Simulation summary

first intermediate in H₃PO₄-induced Si–O bond rupture in water for a Si(OSiH₃)₃–OH cluster representing SiO₂, 3 further explicit waters, etchant at 1 mol/L, associative path; at this point: adduct by B3LYP-D4/C-PCM → Si-O bond distance (bond to the leaving group) 1.680 Å
gas-phase reaction Si(CH3)3(OCH3) + cyclo[CH2SiH2CH2SiH2] → Si(CH3)3(CH2SiH2CH2SiH2OCH3), second reactant: a molecular model of a carbosilane ring of two Si; surface modeled: a low-k organosilicate by ωB97X-D3(BJ) → distance in the product between the formerly bonded Si and O atoms 3.73 Å, residual Si···O Mayer bond order in the product after cleavage of that bond 0.00, length of the newly formed Si–C bond in the product 1.88 Å, Mayer's bond order for the new silicon-carbon bond in the reaction product 1.03, length of the newly formed Si–O bond in the product 1.65 Å, Mayer's bond order for the new silicon-oxygen bond in the reaction product 1.08
INT2 structure on the aqueous-phase pathway for Si–O scission of SiF₃-OSiH₃ (a molecular model of SiO₂) by the H₂PO₄⁻ anion, 3 further explicit waters, etchant at 1 mol/L, associative path; at this point: adduct by B3LYP-D4/C-PCM → Si-O bond distance (bond to the leaving group) 1.750 Å
first transition state (TS1) along the pathway by which HF breaks the Si–O bond of Si(OH)₃-OSiH₃ (a cluster representing SiO₂) in water, 1 further explicit water, etchant at 1 mol/L, associative path; at this point: Si-F forms and 2 H transfers by B3LYP-D4/C-PCM → Si-O bond distance (bond to the leaving group) 1.681 Å, magnitude of the imaginary wavenumber 187 1/cm, incipient Si–F bond length 2.031 Å, attack angle relative to the bond to the leaving group 179 °
the reactant complex of the gas-phase reaction Al(CH3CH(CH3)O)(CH3)2 + Si(NH2)4 → Al(CH3)2(NH2) + Si(NH2)3(OCH(CH3)2), singlet; second reactant: a molecular model of an amino group; surface modeled: silicon nitride by ωB97X-D3(BJ) → distance between the Si and O atoms that become bonded in the reaction 3.64 Å, Si-O MBO (bond formed on reaction) 0.00
the second intermediate in the aqueous cleavage of the Si-O bond of Si(OH)F2-OSiH3 (a cluster model of SiO2) by water (helped by HF), 3 further explicit waters, etchant at 1 mol/L, associative path; at this point: adduct by B3LYP-D4/C-PCM → Si-O bond distance (bond to the leaving group) 1.694 Å
second intermediate in the aqueous cleavage of the Si-O bond of Si(NHSiH3)2(OH)-OSiH3 (a cluster model of silicon oxynitride) by water (helped by H3PO4), 3 further explicit waters, etchant at 1 mol/L, associative path; at this point: adduct by B3LYP-D4/C-PCM → Si-O bond distance (bond to the leaving group) 1.662 Å
first transition state in the aqueous cleavage of the Si-O bond of Si(CH3)3-OSi(OH)3 (a cluster model of a silylated oxide or low-k film) by F⁻ with NH4⁺, 3 further explicit waters, etchant at 1 mol/L, its parts already together, associative path; at this point: Si-F forms by B3LYP-D4/C-PCM → Si-O bond distance (bond to the leaving group) 1.792 Å, magnitude of the imaginary wavenumber 110 1/cm, incipient Si–F bond length 2.186 Å, attack angle relative to the bond to the leaving group 174 °
fourth transition state in the aqueous cleavage of the Si-O bond of SiF3-OB(OH)2 (a cluster model of borosilicate glass) by H3PO4, 3 further explicit waters, etchant at 1 mol/L, associative path; at this point: H transfer by B3LYP-D4/C-PCM → Si-O bond distance (bond to the leaving group) 2.008 Å, magnitude of the imaginary wavenumber 476 1/cm
the first transition state in the aqueous cleavage of the Si-O bond of Si(OH)F2-OSiH3 (a cluster model of SiO2) by HF with H3PO4, 3 further explicit waters, etchant at 1 mol/L, its parts already together, associative path; at this point: Si-F forms and H transfer by B3LYP-D4/C-PCM → Si-O bond distance (bond to the leaving group) 1.614 Å, magnitude of the imaginary wavenumber 187 1/cm, incipient Si–F bond length 2.270 Å, attack angle relative to the bond to the leaving group 82 °
first transition state in the aqueous cleavage of the Si-O bond of Si(OSiH3)F2-OSiH3 (a cluster model of SiO2) by NH2OH (by its O), 3 further explicit waters, etchant at 1 mol/L, associative path; at this point: Si-O forms by B3LYP-D4/C-PCM → Si-O bond distance (bond to the leaving group) 1.602 Å, magnitude of the imaginary wavenumber 104 1/cm, incipient Si–O bond length 2.383 Å, attack angle relative to the bond to the leaving group 80 °
transition state in the aqueous cleavage of the Si-O bond of Si(CH3)2-O in the ring Si(CH3)2O(SiH2O)2 (a cluster model of a low-k organosilicate) by water (helped by H3PO4), 3 further explicit waters, etchant at 1 mol/L, direct path with no adduct; at this point: Si-O forms, Si-O breaks and 2 H transfers by B3LYP-D4/C-PCM → Si-O bond distance (bond to the leaving group) 1.976 Å, magnitude of the imaginary wavenumber 216 1/cm, incipient Si–O bond length 2.001 Å, attack angle relative to the bond to the leaving group 173 °
second intermediate in the aqueous cleavage of the Si-O bond of Si(OH)F2-OSiH3 (a cluster model of SiO2) by water (helped by H3PO4), 3 further explicit waters, etchant at 1 mol/L, associative path; at this point: adduct by B3LYP-D4/C-PCM → Si-O bond distance (bond to the leaving group) 1.748 Å
gaseous Si(O)Me, name: methyloxosilicon by ωB97X-D3(BJ) → distance between Si and O 1.524 Å, distance between Si and C 1.894 Å, bond angle ∠(C–Si–O) 121 °
the third transition state in the aqueous cleavage of the Si-O bond of SiF2-O in the ring SiF2O(SiH2O) (a cluster model of strained SiO2) by water, 3 further explicit waters, in pure water, associative path; at this point: Si-O breaks and H transfer by B3LYP-D4/C-PCM → Si-O bond distance (bond to the leaving group) 1.976 Å, magnitude of the imaginary wavenumber 308 1/cm
the first transition state in the aqueous cleavage of the Si-O bond of Si(OH)2F-OSi(OH)3 (a cluster model of SiO2) by HF with H3O⁺, 3 further explicit waters, etchant at 1 mol/L, its parts already together, associative path; at this point: Si-F forms and H transfer by B3LYP-D4/C-PCM → Si-O bond distance (bond to the leaving group) 1.626 Å, magnitude of the imaginary wavenumber 226 1/cm, incipient Si–F bond length 2.224 Å, attack angle relative to the bond to the leaving group 83 °
TS1 for Si-O hydrolysis of Si(OH)₃-OSi(OH)F₂ (SiO₂ cluster model) in water, 3 further explicit waters, in pure water, associative path; at this point: Si-O forms and 2 H transfers by B3LYP-D4/C-PCM → Si-O bond distance (bond to the leaving group) 1.774 Å, magnitude of the imaginary wavenumber 604 1/cm, incipient Si–O bond length 1.802 Å, attack angle relative to the bond to the leaving group 178 °
the second transition state in the aqueous cleavage of the Si-O bond of Si(OH)F2-OSiH3 (a cluster model of SiO2) by HF, 3 further explicit waters, etchant at 1 mol/L, associative path; at this point: H transfer by B3LYP-D4/C-PCM → Si-O bond distance (bond to the leaving group) 1.853 Å, magnitude of the imaginary wavenumber 422 1/cm
third intermediate in the aqueous cleavage of the Si-O bond of Si(NH2)2(OH)-OSiH3 (a cluster model of silicon oxynitride) by HF with H3O⁺, 3 further explicit waters, etchant at 1 mol/L, its parts already together, associative path; at this point: adduct by B3LYP-D4/C-PCM → Si-O bond distance (bond to the leaving group) 1.714 Å, d(Si–F) of the new bond 1.701 Å, ∠(new ligand–central atom–leaving group) 93 °
second activated complex formed when an aqueous OH⁻ ion cleaves the silicon–oxygen bond of the SiO₂ model compound Si(OSiH₃)(OH)₂-OSiH₃, 3 further explicit waters, etchant at 1 mol/L, associative path; at this point: Si-O breaks by B3LYP-D4/C-PCM → Si-O bond distance (bond to the leaving group) 2.317 Å, magnitude of the imaginary wavenumber 177 1/cm
first transition state encountered when aqueous F⁻ breaks the Si-O bond of Si(OH)₃-OSi(OSiH₃)₃ (a cluster representing SiO₂), 3 further explicit waters, etchant at 1 mol/L, associative path; at this point: Si-F forms by B3LYP-D4/C-PCM → Si-O bond distance (bond to the leaving group) 1.654 Å, magnitude of the imaginary wavenumber 158 1/cm, incipient Si–F bond length 2.155 Å, attack angle relative to the bond to the leaving group 82 °
first intermediate in the aqueous cleavage of the Si-O bond of Si(CH3)(OH)2-OH (a cluster model of a low-k organosilicate) by HF with H3O⁺, 3 further explicit waters, etchant at 1 mol/L, its parts already together, associative path; at this point: adduct by B3LYP-D4/C-PCM → Si-O bond distance (bond to the leaving group) 1.668 Å, d(Si–F) of the new bond 1.707 Å, ∠(new ligand–central atom–leaving group) 94 °
third transition state in the aqueous cleavage of the Si-O bond of SiF2-O in the ring SiF2O(SiH2O)3 (a cluster model of SiO2) by HF with H3O⁺, 3 further explicit waters, etchant at 1 mol/L, its parts already together, associative path; at this point: Si-O breaks by B3LYP-D4/C-PCM → Si-O bond distance (bond to the leaving group) 2.195 Å, magnitude of the imaginary wavenumber 159 1/cm
the second intermediate in the aqueous cleavage of the Si-O bond of Si(OSiH3)2F-OSiH3 (a cluster model of SiO2) by H3PO4, 3 further explicit waters, etchant at 1 mol/L, associative path; at this point: adduct by B3LYP-D4/C-PCM → Si-O bond distance (bond to the leaving group) 1.953 Å